Calculated properties

Compound, Space group, Functional, Formation energy per atom [eV atom⁻¹]
BaCa3TiAs4, P-43n, r2SCAN meta-GGA, -1.31
scandium rhodium oxide (Sc2RhO5), "C2/m, No. 12", r2SCAN meta-GGA, -2.59